First-principles data

SrS3 (Aea2), (010) surface, 4.0 Å film
functional: HISS
electron affinity: 2.52 eV

W₄NbTa (P-3m1, No. 164)
functional: DFT-r2SCAN
density of states within about 0.2 eV of the Fermi level: 0.427 states/eV per atom